Computed values

crystal  space group  system  method  remark  result
NbWMo3  I4mm, No. 107  -  PET-OMat-S (machine-learned potential)  without LO-TO splitting  highest-frequency Γ mode without LO–TO splitting 249 cm^-1
CaScAu4Al2  R-3m, No. 166  Sn atom occupying an Al lattice site, 1 in every 8 substituted  SOGGA  doubtful: it includes the strain energy of another functional's geometry  substitution energy 0.17 eV